First-principles data

r²SCAN+rVV10 gives Ge30 Sb7(001) surface in P2/m, #10 a work function of 4.60 eV. r2SCAN meta-GGA predicts that Co4 Ge10 Lu5(111) surface in P4/mbm, #127 (nonmagnetic calculation) has a work function of 4.37 eV. r2SCAN meta-GGA predicts that the (110) surface of Zr2NbGe2 in Immm has a work function of 3.82 eV. r²SCAN+rVV10 gives Ba1 In1 Ir1 Os1 Sc4(010) surface in Cmcm, #63 a work function of 2.19 eV. r2SCAN meta-GGA gives orthorhombic MnNiSi(101) surface a work function of 4.35 eV. r2SCAN meta-GGA predicts that orthorhombic triiron boride(001) surface in Pnma, #62 has a work function of 4.42 eV. r²SCAN+rVV10 predicts that Co1 Ga5 K1(010) surface in Cmcm, #63 (nonmagnetic calculation) has a work function of 3.40 eV. r²SCAN+rVV10 gives Ba4 Pt2 Se1(0001) surface in R-3m, #166 a work function of 2.84 eV.